crystal  symmetry  functional  remark  result
CdO8S2Sr  R-3  SevenNet-l3i5 (machine-learned potential)  -  G_H 21.93 GPa; modulus of elasticity (Hill average) 57.67 GPa; single-crystal elastic constant C11 90.89 GPa; single-crystal elastic constant C12 46.27 GPa; single-crystal elastic constant C13 36.63 GPa; single-crystal elastic constant C33 60.98 GPa
Fe2Ni3Pd3  Pmmm  SevenNet-l3i5 (machine-learned potential)  -  G_H 57.39 GPa; modulus of elasticity (Hill average) 154.7 GPa; ν (Hill average) 0.348; polycrystalline longitudinal sound velocity 5.037 km/s; transverse acoustic velocity v_T in polycrystalline form 2.432 km/s; Debye temperature derived from elastic moduli 346.3 K
ErKS2  P63/mmc  CHGNet 0.3.0 (machine-learned potential)  -  G_H 15.02 GPa; modulus of elasticity (Hill average) 40.14 GPa; single-crystal elastic constant C11 63.73 GPa; single-crystal elastic constant C12 31.98 GPa; single-crystal elastic constant C13 30.50 GPa; single-crystal elastic constant C33 55.08 GPa
C2H8AtN  C2/m  PET-MAD-S 1.6+D3(BJ) (machine-learned potential)  doubtful: it relaxed to a cell whose proportions differ from the given one's by over 8%  G_H 6.65 GPa; modulus of elasticity (Hill average) 16.15 GPa; ν (Hill average) 0.215
AgAlZr  Imma  PET-MAD-S 1.6 (machine-learned potential)  -  G_H 67.28 GPa; modulus of elasticity (Hill average) 167.5 GPa; ν (Hill average) 0.245; polycrystalline longitudinal sound velocity 5.360 km/s; transverse acoustic velocity v_T in polycrystalline form 3.114 km/s; Debye temperature derived from elastic moduli 392.3 K
Nb2Ru  P-3m1  MACE-MPA-0 (machine-learned potential)  -  G_H 73.48 GPa; modulus of elasticity (Hill average) 199.2 GPa; single-crystal elastic constant C11 329.9 GPa; single-crystal elastic constant C12 187.0 GPa; single-crystal elastic constant C13 185.7 GPa; single-crystal elastic constant C33 296.4 GPa
Cd2Mg5S7  R3m  PET-OMat-S (machine-learned potential)  -  G_H 18.60 GPa; modulus of elasticity (Hill average) 50.06 GPa; single-crystal elastic constant C11 80.02 GPa; single-crystal elastic constant C12 45.17 GPa; single-crystal elastic constant C13 37.12 GPa; single-crystal elastic constant C33 86.68 GPa
Ge4Ni6SiSn  P6/mmm  MACE-MPA-0 (machine-learned potential)  -  G_H 65.42 GPa; modulus of elasticity (Hill average) 169.0 GPa; single-crystal elastic constant C11 241.0 GPa; single-crystal elastic constant C12 90.86 GPa; single-crystal elastic constant C13 77.66 GPa; single-crystal elastic constant C33 244.4 GPa